Computed values

At the PW91 level, Au shows an electronic DOS in a window of about ±0.2 eV centered on the Fermi energy of 0.290 states/eV per atom and an avg. Fermi velocity v_F of 13.31 10⁵ m/s. According to DFT-PBE, HfWO4 [P4/mmm, No. 123] (under biaxial strain of +2% in the (110) plane) has an electronic DOS in a window of about ±0.2 eV centered on the Fermi energy of 0.881 states/eV per atom, a strain energy per atom of 14.96 meV per atom and an average in-plane stress (tensile positive) of 10.34 GPa. According to DFT-PBEsol, ZrVC2 [P4/mmm] has a ρ_0λ averaged over transport directions of 10.47 10⁻¹⁶ Ω m², a ρλ figure of merit for basal-plane transport of 12.56 10⁻¹⁶ Ω m², a c-axis resistivity–mean free path product of 7.861 10⁻¹⁶ Ω m², a ν_VRH of 0.215, a longitudinal sound velocity v_l (polycrystalline) of 8.862 km s⁻¹ and a S-wave velocity of the polycrystalline material of 5.337 km s⁻¹. According to rigid-ion Morse (force field), BaAl2SnO6 [R32] (at 7.5 GPa) has a V/N of 10.6 Å³/atom. At the PW91 level, ordered Cs0.5Rb0.5BaCl3 [P4/mmm, No. 123] shows a theoretical electronic band gap of 4.65 eV. According to DFT-PBEsol, NiAs-type ScTe [P63/mmc, No. 194] (under biaxial strain of +1% in the (0001) plane) has a lattice constant a of 4.083 Å, a c lattice constant of 6.861 Å, a mass density of 5.786 g/cm³, a mean distance to the closest neighbouring atom of 2.915 Å, a distance from tellurium to the closest atom in its first coordination shell of 2.915 Å and a longest center-to-vertex distance in the Te coordination polyhedron of 2.915 Å. When unstrained ScTe (NiAs type, P63/mmc) is measured, a = 4.12, c = 6.748 Å (298 K). When unstrained ScTe (hexagonal, P63/mmc) is measured, the density is 5.65 g/cm³ (298 K). According to DFT-PBEsol, YCr6Ge6 [P6/mmm, No. 191] (+0.5% axial strain in the [0001] direction) has an electronic DOS in a window of about ±0.4 eV centered on the Fermi energy of 0.802 states/eV per atom, a strain energy per atom of 0.312 meV per atom and a uniaxial stress (+ tensile, − compressive) of 1.814 GPa. According to PBEsol+SOC, Ti4Nb2CN [P-3m1, No. 164] has an electronic DOS in a window of about ±0.2 eV centered on the Fermi energy of 0.997 states/eV per atom. At the r2SCAN+rVV10 level, ordered Cd0.5Hg0.5S [R3m, No. 160] shows a V/N of 23.6 Å³/atom. According to DFT-PBE, CdSiCS [P3m1, No. 156] (-0.5% axial strain in the [0001] direction) has a lowest optical phonon frequency at Γ (imaginary shown as negative) of 81.58 cm⁻¹. According to DFT-PBEsol, YInGeSiO7 [P1, No. 1] (under biaxial strain of +2% in the (001) plane) (remark: doubtful) has a hole effective mass (harmonic mean over directions) of 2.285 m0. At the PET-OMat-S (machine-learned potential) level, CsLuScCAs [P42mc, No. 105] shows a ΔE_f of -0.42 eV per atom. At the PBE+D3 level, K4HF3 [P4/mmm] shows a bulk modulus B_0 of 25 GPa. At the mBJ level, ScCu2InO4 [P2/m, No. 10] (under biaxial strain of +0.5% in the (001) plane) shows an electron band mass of 0.72 m0. At the DFT (LDA) level, CoAl [Pmm2, No. 25] (relaxed from Pm) shows a theoretical electronic band gap of 0.00 eV. In the lab, CoAl (Pm-3m) shows a band gap of 0 eV (metallic, no gap). According to DFT-PBEsol, MnCo [P-6m2] (-3% uniaxial strain along [0001]) has an electronic DOS in a window of about ±0.2 eV centered on the Fermi energy of 1.236 states/eV per atom, an avg. Fermi velocity v_F of 3.234 10⁵ m/s, a strain energy per atom of 15.22 meV per atom and a uniaxial stress (+ tensile, − compressive) of -16.41 GPa.